{"formula": "CdIn2O4", "sg": "I41/amd", "xc": "DFT-HSE06", "computed widest gap near the Fermi level [eV]": 2.547, "computed gap between filled and empty levels [eV]": 2.547}
{"formula": "Ag₃CuAl₂", "sg": "No. 99", "case": "(110) surface, 10.7 Å film", "xc": "DFT-PBEsol", "surface energy [J/m2]": 1.1}
{"formula": "BaAsF", "sg": "No. 63", "case": "(001) surface, 10.8 Å film", "xc": "HISS+SOC", "remark": "doubtful: this k-mesh is coarse for a metal", "work function [eV]": 2.9}
{"formula": "PtB", "sg": "No. 164", "case": "(112̄0) surface, 7.7 Å film", "xc": "DFT-r2SCAN", "work function [eV]": 5.2}
{"formula": "PtTeCl₂", "sg": "No. 11", "case": "Sb_Pt, 1 in 8", "xc": "r2SCAN+rVV10", "substitution energy [eV]": 1.0}
{"formula": "Sc₂VO₅", "sg": "No. 82", "case": "Ta_V (4-fold site), 1 in 5", "xc": "HSE12", "computed gap between filled and empty levels [eV]": 0.668, "net spin moment of the cell [μB]": 5, "largest spin moment on one atom [μB]": 1.028}
{"formula": "Pt₈Al₂Si", "sg": "No. 2", "xc": "mBEEF", "density of states within about 0.4 eV of the Fermi level [states/eV per atom]": 0.431}
{"formula": "tetragonal AgInS₂", "experiment": "bulk modulus 54.1 GPa (chalcopyrite)", "xc": "DFT-r2SCAN", "bulk modulus [GPa]": 59}